Computed values

Compound; Space group; Case; observed; Method; Remark; Result
SnGe3; P-4m2, no. 115; strained +1.12% in shear between [110] and [001]; -; GFN1-xTB (tight binding); -; "ΔE vs. the undeformed cell 0.342 meV per atom; shearing stress 0.359 GPa"
Y3CuO6; P2/m, no. 10; -; -; GGA-PBEsol; -; "orientationally averaged effective hole mass (harmonic average) 1.160 m₀; maximum zone-centre vibrational frequency of the computational cell 664.8 1/cm"
Ga2SbS4; I4/m; +1.6% biaxial strain in the (001) plane; -; mBEEF; doubtful: a missing or small moment may come from starting with too little spin, or none; average DOS within approximately ±0.2 eV of the Fermi level 0.712 states/eV per atom
In3AlP3As; R3m, no. 160; -; -; DFT-LDA; doubtful: it includes the strain energy of another functional's geometry; ΔHf -0.29 eV atom⁻¹
In2C3; C2/m; -; -; GGA-PBEsol; -; ΔHf 0.87 eV atom⁻¹
HgCdSSe; R3m; -; -; GGA-PBEsol; -; "lowest ω_opt(Γ) (< 0 if imaginary) 27.75 1/cm; average lattice thermal conductivity at 300 K 2.170 W/(m·K); κL (⊥ c, 300 K) 2.256 W/(m·K); mean phonon thermal conductivity κph at 300 K, excluding phonon-isotope scattering 2.189 W/(m·K)"
Mo4S5Se3; Cm, no. 8; -; -; optB88-vdW; doubtful: it includes the strain energy of another functional's geometry; ΔHf -0.91 eV atom⁻¹
La2Zn3; P-3m1, no. 164; with the lattice vectors of Sr2Zn3; -; GGA-PBEsol; -; "phonon-limited basal-plane resistivity at 300 K 70.40 micro-ohm cm; phonon-induced electrical resistivity in the c direction at 300 K 210.3 micro-ohm cm; electron-phonon coupling constant λ 0.664; electron mean free path at 300 K 2.345 nm"
CsCl-type CoGa; -; biaxial ε∥ = +1%, (111) plane; -; HSE; without LO-TO splitting; top zone-centre optical mode 248 1/cm
HfPtCuIn; F-43m, no. 216; -; -; GGA-PBEsol; -; "elastic stiffness coefficient c44 80.40 GPa; ħω_p (directional average) 3.587 eV; ⟨ρλ⟩ (orientational average) 18.92 10⁻¹⁶ Ω m²; ν (Hill average) 0.389"
Ag2Sb2O7; C2/m, no. 12; -; -; HISS; -; volume per atom 14.9 Å^3/atom
Zr3SSe5; P3m1, no. 156; biaxial ε∥ = -1%, (0001) plane; -; PET-OMat-S+D3(BJ) (machine-learned potential); without LO-TO splitting; top zone-centre optical mode 325 1/cm
MgZn2Se2Te; Cm; -; -; r²SCAN; -; volume per atom 26.0 Å^3/atom
ZrTa2W3; P4/mmm, no. 123; with the lattice vectors of ZrTa2Nb3; -; HSE03; -; calculated energy gap 0.00 eV
Na2BaSrSb2; P-4m2, no. 115; -; -; SCAN+rVV10; -; volume per atom 38.5 Å^3/atom
InLaPt2Al2; P-3m1, no. 164; -; -; r²SCAN+SOC; -; average DOS within approximately ±0.2 eV of the Fermi level 0.464 states/eV per atom
LaCeIr2Ga6; Amm2, no. 38; biaxial ε∥ = +2%, (001) plane; -; r²SCAN+SOC; -; volume per atom 19.8 Å^3/atom
CsRbAs2F8; C2, no. 5; -; -; GGA-PBEsol; without LO-TO splitting; top zone-centre optical mode 626 1/cm
Ga5P4Sb; R3m, no. 160; pressure: 4.5 GPa; -; GW (G0W0 from r²SCAN); doubtful; calculated energy gap 0.74 eV
In3Al4As7; R3m, no. 160; -; -; SOGGA11; -; CBM effective mass 0.30 m₀
rock salt magnesium selenide; -; strained +1.8% in shear between [110] and [001]; unstrained MgSe (zinc blende, F-43m): band gap = 4.05 eV (300 K); HSE03; -; calculated energy gap 2.34 eV
MgCaO2; R-3m, no. 166; biaxial ε∥ = -1.6%, (0001) plane; -; r²SCAN+D3(BJ); -; "lowest ω_opt(Γ) (< 0 if imaginary) 226.8 1/cm; one-third of the trace of the high-frequency dielectric tensor 3.384; n_avg (long-wavelength limit, mean over directions) 1.840; birefringence Δn (ne − no) 0.011"
Na2Zn2PAs; P-6m2, no. 187; -; -; GGA-PBEsol; doubtful: two programs disagree under PBEsol; "average lattice thermal conductivity at 300 K 2.343 W/(m·K); κL (⊥ c, 300 K) 3.250 W/(m·K); mean phonon thermal conductivity κph at 300 K, excluding phonon-isotope scattering 2.368 W/(m·K)"
Cs2Rb2HFBr2; P2/m; -; -; EV93; -; CBM effective mass 0.98 m₀
cadmium metagermanate ilmenite; R-3, no. 148; -; -; r²SCAN; -; static dielectric constant 12.5
MgNi; P4/mmm, no. 123; -; -; SOGGA11; -; calculated energy gap 0.00 eV
NbVIr2O8; Immm, no. 71; -; -; SevenNet-0 (machine-learned potential); -; "Hill shear modulus 63.53 GPa; E_Hill 172.8 GPa; ν (Hill average) 0.360; speed of sound (longitudinal, polycrystalline) 6.026 km s⁻¹; shear sound speed (polycrystalline) 2.816 km s⁻¹; elastic Debye temperature θD 420.2 K"
Sn3SiGe4; Cm, no. 8; pressure: 1.5 GPa; -; HSE; -; average DOS within approximately ±0.2 eV of the Fermi level 0.035 states/eV per atom
Bi2O2S; P-3m1; -; -; PET-OMat-S (machine-learned potential); -; volume per atom 18.8 Å^3/atom
Rb3ClBr2; P-3m1, no. 164; -; -; DFT-LDA; -; elastic Debye temperature θD 162.4 K
YIr; P63/mmc; -; -; HISS; doubtful: it relaxed to a cell whose proportions differ from the given one's by over 8%; calculated energy gap 0.00 eV
BeHg3S2Se2; Fmm2, no. 42; (001) plane strained biaxially by +2%, remaining dimensions unchanged; -; r²SCAN; without LO-TO splitting; top zone-centre optical mode 499 1/cm